Simulation summary

rev-vdW-DF2 gives a neutral vacant Ta site (Va_Ta) in TaTeF₂ (space group P4/mmm, #123) (relative to the pure elements, supercell of 32 atoms) (remark: doubtful: it includes the strain energy of another functional's geometry) a defect formation energy of -1.32 eV.
TPSS gives Ir₄GeSi₃ (space group Pmc2₁, #26) (remark: doubtful) a density of states within about 0.4 eV of the Fermi level of 0.407 states/eV per atom.
GLLB-SC gives an atomically thin sheet of Al₈Te₄Se₃S a hole mass (harmonic mean over directions) of 0.246 m_e.
r2SCAN predicts that the (10-10) surface of MgYAg (space group P-62m) (19.6 Å film) has a surface energy of 1.24 J/m².
PBE gives WMoAl₁₀ (space group P312, #149) a lattice constant a of 4.913 Å and a lattice constant c of 8.879 Å.
PBEsol gives substitutional Li on the Au site (Li_Au) in Ti₆IrAu (space group Pm3̄, #200) (substitution level 1/4) a lattice constant a of 4.996 Å, a mean distance from the doped site to its 12 nearest neighbours of 2.827 Å and a change in volume per atom of 0.132 %.
LDA gives YTh₃ (space group Pm3̄m, #221) a calculated band gap of 0.00 eV.
MACE-MPA-0 (machine-learned potential) gives SrCa₂PbO (space group P4/mmm, #123) an elastic Debye temperature of 298.6 K.